DFT results

Formula	System	Theory	Remark	Absolute IR intensity A per cell (E-field perpendicular to the surface) [km/mol]
amorphous SiO₂ surface with 4.1 OH groups per nm²	band of the antisymmetric Si-O stretch of OH bonded to Si (one mode per cell) at the reacting site before the step (O)2Hf(NEtMe)2* + H2O → (O)2Hf(NEtMe)(OH)* + HNEtMe (earlier: Hf(NEtMe)4 binds at O-H and loses NEtMe as HNEtMe, then the grafted group loses NEtMe as HNEtMe to another O-H), 1.5 nm² cell	PBEsol	not checked against measurements; one small patch, and a learned potential made the glass	2.5